DFT results

Compound & Space group & Functional & Ionization energy [eV] \\
\hline
(100) LaBi₂O₄Br surface & P2₁/c, #14 & r2SCAN & 6.64 \\